Computed values

[optB88-vdW//rev-vdW-DF2] SiF₃N(CH₃)₂ adsorbed on CoSi₂(110) exposing both Co and Si atoms (remark: the same calculation in rev-vdW-DF2 missed its lab check): adsorption energy E_ads (negative = bound) = -0.69 eV, formation energy with gas-phase CH₄, NH₃, SiH₄, HF and H₂ molecules as reference = -3.47 eV
[RPBE//rev-vdW-DF2] N2H4 adsorbed on Mo(321) precovered with 12.6 NH per nm², 1.11 nm² cell (remark: the same calculation in rev-vdW-DF2 missed its lab check on clean surfaces): adsorption energy E_ads (negative = bound) = -0.25 eV, change in E_ads with respect to the pristine surface (positive = less strongly bound) = 0.88 eV
[rev-vdW-DF2] further Zn atom added to Ru(0001) with an existing Zn coverage of 15.7 atoms nm⁻², 1.02 nm² of surface per periodic cell (remark: this method missed its lab check on clean surfaces): adsorption energy E_ads (negative = bound) = -0.55 eV, change in E_ads with respect to the pristine surface (positive = less strongly bound) = 1.09 eV
[ωB97M-V//r2SCAN+rVV10] Si2Cl6 adsorbed on hydroxylated monoclinic HfO2(-111), with 2.3 terminal OH, 2.3 bridging OH and 2.3 H2O per nm², coverage 0.76 per nm², intact (remark: not checked against measurements; at best metastable, as a reacted form is lower in r2SCAN+rVV10; a bond of the surface opens): adsorption energy (negative if bound) = -1.94 eV